Computed values

compound & system & method & remark & core-level Pd 3d5/2 binding energy (from the Fermi level, calibrated to one measured line) [eV] & core-level Pd 3d5/2 binding-energy shift (relative to the substrate's own line) [eV] \\
\hline
Pd(111) (clean surface) & surface Pd atom (bonded to 9 Pd, and to C of the adsorbate; 0.2 Å above the adsorbate-free surface's top heavy atom; one of 2 alike) beside reacted AlEt3 (split into C2H5Al (on Pd) and 2 × C2H5 (on Pd)), at a coverage of 0.95/nm² & RPBE ΔSCF on r2SCAN+rVV10 geometries & its lab check passed, but had no case like this; other products may be lower & 335.83 & 0.74 \\